Crystal & Symmetry & Case & Theory & Remark & Result \\
\hline
InTeS$_{2}$ & R$\bar{3}$m & - & PBEsol & - & atomic volume 24.9 A^3/atom \\
(100) Au$_{3}$Ag$_{2}$In$_{2}$ surface & C2/m & 17.7 Å thick & r2SCAN & - & density of states within about 0.2 eV of the Fermi energy 0.306 states/eV per atom \\
CrAsSe & Pca2$_{1}$ & Cr$_\text{Se}$[0] defect, simulation box of 24 atoms & MS0 & doubtful: the run may have ended in a false, metastable or unconverged electronic or spin state & total spin magnetic moment of the cell 23.99 μ_B; maximum local spin moment 3.423 μ_B \\
V2S & P4/nmm & sheet, 1 layer & r2SCAN+D3(BJ) & - & cleavage energy 0.91 J/m2 \\
Pd$_{2}$Au & C2/c & - & PBEsol & - & density of states within about 0.2 eV of the Fermi energy 1.733 states/eV per atom \\
Ba$_{4}$CuZn & P4/mmm & - & PET-OMat-S (machine-learned potential) & without LO-TO splitting & highest phonon wavenumber at q = 0 (without LO–TO splitting) 98 1/cm \\
Cu$_{2}$CdSnTe$_{4}$ & I$\bar{4}$2m & - & HSE06 & - & calculated energy gap between occupied and unoccupied states 0.691 eV \\
W3MoSe3Te5 & Cm & neutral Te vacancy (site 2 of 5), 24-atom cell, from the pure elements & HSE06 & doubtful: it includes the strain energy of another functional's geometry & E$_{form}$ 2.81 eV \\
HfZrV$_{4}$ & F$\bar{4}$3m & Va$_\text{V}$[0] defect, 24-atom supercell, elemental reference states & PBEsol & - & E$_{form}$ 2.02 eV \\
(001) scheelite rubidium perrhenate surface & - & 9.7 Å thick & PBEsol & - & surface energy σ 0.14 J/m2 \\
La$_{2}$Pt$_{3}$Al$_{4}$Sn & P$\bar{4}$m2 & Al$_\text{Pt}$[0] defect (4-fold site), 30-atom supercell, elemental reference states & rev-vdW-DF2 & doubtful: it includes the strain energy of another functional's geometry & E$_{form}$ 1.15 eV \\
Na$_{3}$InP$_{2}$O$_{8}$ & C2/m & Vac$_\text{Na}$[0] defect (6-fold site), simulation box of 42 atoms & r2SCAN+D3(BJ) & doubtful: the moment doesn't fit the electron count, so bands are partly filled on this k-mesh & total spin magnetic moment of the cell 0.877 μ_B; maximum local spin moment 0.077 μ_B \\
SrNi$_{2}$Ga$_{2}$ & P4/nmm & - & PBEsol & - & compression modulus 88 GPa \\
CaCoAsO$_{4}$F & C2/c & Vac$_\text{Ca}$[0] defect, simulation box of 32 atoms & r2SCAN & - & mean outward displacement of first-shell atoms from the defect site 0.153 angstrom; displacement d$_{max}$ of the most displaced host atom 0.236 angstrom \\
Fe3Co3Pt & I4mm & - & r2SCAN & - & density of states within about 0.4 eV of the Fermi energy 0.575 states/eV per atom; DOS spin polarization near E$_{F}$ -55.28 %; maximum local spin moment 3.126 μ_B \\
Nb$_{6}$IrSn & Pm$\bar{3}$ & - & LAK & - & density of states within about 0.4 eV of the Fermi energy 0.936 states/eV per atom \\